AgZnPO4 (space group I-4)
functional: MACE-MPA-0 (machine-learned potential)
lowest zone-centre optic mode frequency (negative when imaginary): 56.16 cm⁻¹

TaMoIr2 (space group Cmmm)
functional: GGA-PBEsol
electronic DOS in a window of about ±0.2 eV centered on the Fermi energy: 0.745 states/eV per atom
average band velocity magnitude at E_F: 5.309 10⁵ m/s
VRH shear modulus G: 157.5 GPa
Young's modulus (Voigt–Reuss–Hill average): 406.0 GPa
ν_H: 0.289
polycrystalline longitudinal elastic wave velocity v_l: 5.399 km/s

Ti2Pb (space group Cmcm, no. 63)
functional: r²SCAN
lowest zone-centre optic mode frequency (negative when imaginary): 70.22 cm⁻¹

AlB3Sb2As2 (space group Cm, no. 8)
functional: optB86b-vdW
remark: doubtful: it includes the strain energy of another functional's geometry
formation energy referenced to the Cm phases of AlB3As4 and AlB3Sb4: 80.21 meV/atom

Mg2InBi (space group P4/mmm, no. 123)
functional: r²SCAN
theoretical bandgap: 0.00 eV

NaCO3 (space group R-3c, no. 167)
functional: HSE
E_form: -1.22 eV atom⁻¹

CdAl4P4Se (space group R3m, no. 160)
functional: PET-OMAD-S (machine-learned potential)
atomic volume: 21.7 A^3/atom

Ga2Al2PAs3 (space group Fmm2, no. 42)
functional: HSE
E_form: -0.57 eV atom⁻¹